According to PBEsol on rescaled r2SCAN geometries, the bound I–vacancy pair, with the vacancy on the Ti site, in titanium trialuminide (space group I4/mmm, no. 139) (I coordinated by 3 Ti and 9 Al, one Al displaced from its site onto the Ti sublattice, vacancy formation energy included, I referenced to I2 gas and removed Ti to elemental Ti) (remark: not checked against measurements) has a dissolution energy neglecting zero-point vibrations of 3.86 eV and an E_sol incl. r2SCAN ZPE of 3.88 eV. According to RPBE on rescaled r2SCAN geometries, chlorine at an interstitial site (Cl(i)) in niobium nitride (space group P-6m2, no. 187) (lowest-energy site, Cl kicks out N and occupies its site, Cl coordinated by 6 Nb and 9 N, host N displaced off-lattice, Cl referenced to gas-phase Cl2) (remark: not checked against measurements; the small cell strains the interstitial, raising its energy) has a dissolution energy neglecting zero-point vibrations of 8.05 eV and an E_sol incl. r2SCAN ZPE of 8.11 eV. According to RPBE on r2SCAN geometries, a rhodium substitutional on nitrogen (Rh(N)) in tantalum nitride (space group P-6m2, no. 187) (element-rich limits at μi = μi(pure element) or where a vacancy formation energy reaches zero, other compounds neglected) (remark: not checked against measurements) has a solution energy of Rh under Ta-rich conditions, relative to bulk Rh of 6.66 eV and a solution energy of Rh under N-rich conditions, relative to bulk Rh of 8.55 eV. At the optB86b-vdW on r2SCAN geometries level, a gold substitutional on silicon (Au(Si)) in zirconium disilicide (space group Cmcm, no. 63) (lowest-energy inequivalent site, rich limits bounded by the elemental phases or spontaneous vacancy formation, competing compounds not considered) (remark: not checked against measurements) shows a solution energy of Au under Zr-rich conditions, relative to bulk Au of -1.11 eV and a solution energy of Au under Si-rich conditions, relative to bulk Au of -0.11 eV. At the DFT-r2SCAN level, Bi on N's site in Nb2N (space group P-31m) (the lowest of the inequivalent sites, rich limits set by the pure elements or spontaneous vacancies, ignoring other compounds) (remark: not checked against measurements) shows a solution energy of Bi under Nb-rich conditions, relative to bulk Bi of 7.47 eV and a solution energy of Bi under N-rich conditions, relative to bulk Bi of 10.63 eV. At the RPBE on r2SCAN geometries level, Na on Pd's site in Pd2Si (space group P-62m) (the lowest of the inequivalent sites) (remark: not checked against measurements) shows a solution energy of Na relative to bulk Na and bulk Pd of 0.98 eV. At the DD-PBE0 on r2SCAN geometries level, interstitially incorporated Sn in amorphous Ta3N5 (charge state q = +3, electron chemical potential at midgap, average over the cells' most stable sites) (remark: not checked against measurements; a learned potential made the glass; charge or spin leaves the guest in some cells; an electronic state is unsure) shows a solution energy relative to a free Sn atom of -3.86 eV. According to optB86b-vdW on r2SCAN geometries, a manganese substitutional on platinum (Mn(Pt)) in platinum dialuminide (space group Fm-3m, no. 225) (remark: not checked against measurements) has a solution energy of Mn relative to bulk Mn and bulk Pt of 3.23 eV. According to r2SCAN+rVV10, one Kr atom in a-Al3O3N (most stable location in one simulation box, center-to-nearest-atom distance in undisturbed glass: 2.1 Å, shortest contact: Kr···Al 2.51 Å) (remark: not checked against measurements; a learned potential made the glass; bonds of the glass change) has a dissolution energy (referenced to the free gas, negative if favorable) of 3.29 eV and a change in zero-point energy on dissolution of 0.03 eV. At the PBEsol on r2SCAN geometries level, interstitially incorporated V in amorphous MoN (geometry-optimized from the largest cavities, site average) (remark: not checked against measurements; a learned potential made the glass) shows a formation energy in the V-rich limit (bulk V reference) of -1.34 eV. At the PBEsol on r2SCAN geometries level, a lanthanum substitutional on aluminum (La(Al)) in vanadium aluminum carbide (space group P6_3/mmc, no. 194) (remark: not checked against measurements; may not be converged with the cell's size) shows a solution energy of La relative to bulk La and bulk Al of 3.36 eV. According to r2SCAN+rVV10 on r2SCAN geometries, an extra Ir atom in amorphous Zn2SiO4 (charge 0, mean over cells' lowest sites) (remark: not checked against measurements; a learned potential made the glass; charge or spin leaves the guest in some cells) has a formation energy in the Ir-rich limit (bulk Ir reference) of 3.18 eV and a solution energy relative to a free Ir atom of -4.40 eV. According to DFT-r2SCAN, the bound Cl–vacancy pair, with the vacancy on the Al site, in titanium aluminide (space group P4/mmm, no. 123) (Cl coordinated by 4 Ti and 4 Al, vacancy formation energy included, Cl referenced to Cl2 gas and removed Al to elemental Al) (remark: not checked against measurements; run without spin, though r2SCAN would give the crystal moments) has a dissolution energy neglecting zero-point vibrations of 1.68 eV and a ZPE-corrected solution energy of 1.71 eV. According to RPBE on rescaled r2SCAN geometries, the bound O–vacancy pair, with the vacancy on the V site, in vanadium disilicide (space group P6_222, no. 180) (relative to the defect-free crystal, O adjacent to 3 Si, H2O as O source and H2 as by-product, pure V as reservoir for the removed V) (remark: not checked against measurements) has a dissolution energy neglecting zero-point vibrations of 4.19 eV and an E_sol incl. r2SCAN ZPE of 3.98 eV. At the DFT-r2SCAN level, an extra Sr atom in amorphous SiBCN with 8% H (charge 0, mean over cells' lowest sites) (remark: not checked against measurements; the glass is a bond-switching model; the guest binds to a flaw of the glass in some cells; the glass settled further in some cells) shows a formation energy in the Sr-rich limit (bulk Sr reference) of -3.03 eV and a solution energy relative to a free Sr atom of -4.86 eV. According to RPBE on r2SCAN geometries, a bismuth substitutional on silicon (Bi(Si)) in iridium monosilicide (space group Pnma, no. 62) (element-rich limits at μi = μi(pure element) or where a vacancy formation energy reaches zero, other compounds neglected) (remark: not checked against measurements) has a solution energy of Bi under Ir-rich conditions, relative to bulk Bi of 1.49 eV and a solution energy of Bi under Si-rich conditions, relative to bulk Bi of 2.82 eV. At the PBEsol on r2SCAN geometries level, an extra Ru atom in amorphous SrTiO3 (charge +2, Fermi level at mid-gap, mean over cells' lowest sites) (remark: not checked against measurements; a learned potential made the glass; this method may prefer other sites) shows a formation energy in the Ru-rich limit (bulk Ru reference) of 2.19 eV and a solution energy relative to a free Ru atom of -5.58 eV. According to r2SCAN on r2SCAN+rVV10 geometries, one Xe atom in a-GeSe2 (most stable location in one simulation box, center-to-nearest-atom distance in undisturbed glass: 1.84 Å, shortest contact: Xe···Se 3.60 Å) (remark: not checked against measurements; a learned potential made the glass; counted from a lower form of the glass) has a dissolution energy (referenced to the free gas, negative if favorable) of 0.20 eV. According to PBEsol on r2SCAN geometries, Re on Ni's site in Ni2Al3 (space group P-3m1) (rich limits set by the pure elements or spontaneous vacancies, ignoring other compounds) (remark: not checked against measurements) has a solution energy of Re under Ni-rich conditions, relative to bulk Re of 2.45 eV and a solution energy of Re under Al-rich conditions, relative to bulk Re of 0.89 eV. According to RPBE on r2SCAN geometries, Pt on Mo's site in Mo3Si (space group Pm-3n) (rich limits set by the pure elements or spontaneous vacancies, ignoring other compounds) (remark: not checked against measurements) has a solution energy of Pt under Mo-rich conditions, relative to bulk Pt of 1.19 eV and a solution energy of Pt under Si-rich conditions, relative to bulk Pt of 0.78 eV. According to optB86b-vdW on r2SCAN geometries, rhodium at an interstitial site (Rh(i)) in ruthenium monosilicide (space group Pm-3m, no. 221) (remark: not checked against measurements) has a Rh defect formation energy (reference: elemental bulk Rh) of 6.51 eV. At the DFT-r2SCAN level, an isolated Rh atom dissolved in a-SiOC (9% C, no H) (charge state q = +1, electron chemical potential at midgap, average over the cells' most stable sites) (remark: not checked against measurements; the glass is a bond-switching model) shows a formation energy in the Rh-rich limit (bulk Rh reference) of 3.23 eV and a solution energy relative to a free Rh atom of -2.18 eV. At the DFT-r2SCAN level, a rhenium substitutional on copper (Re(Cu)) in copper dialuminide (space group I4/mcm, no. 140) (remark: not checked against measurements) shows a solution energy of Re relative to bulk Re and bulk Cu of 0.55 eV. At the r2SCAN+rVV10 on r2SCAN geometries level, an extra Cr atom in amorphous InGaZnO4 (charge +3, Fermi level at mid-gap, mean over cells' lowest sites) (remark: not checked against measurements; a learned potential made the glass) shows a formation energy in the Cr-rich limit (bulk Cr reference) of -4.39 eV and a solution energy relative to a free Cr atom of -8.14 eV.